formula	space group	case	method	remark	result
elemental silicon	-	selenium–oxygen complex (Se_{Si}–Oᵢ), charge +2, atom: Se with 4 Si at 2.43 to 2.53 Å and 1 O at 2.92 Å, part of the defect	r2SCAN ΔSCF	such values missed their lab check, which had only other elements; one k-point can split like atoms by about 0.3 eV; less sure, as charge may have moved towards the hole	Se 3d XPS chemical shift vs. Se on the Si site (q = 0) 1.26 eV; core-hole screening contribution to the Se 3d binding-energy shift with respect to substitutional Se_Si with charge 0 0.16 eV
2H-tungsten(IV) selenide	P6₃/mmc, No. 194	substitutional niobium impurity at the tungsten site, 2H polytype, at the measured lattice, charge -1, atom: Se with 2 W at 2.53 Å and 1 Nb at 2.56 Å, 2.6 Å from the defect	PBEsol ΔSCF on r2SCAN geometries	such values missed their lab check, which had only other elements	Se 3d binding energy shift with respect to the pristine bulk -0.61 eV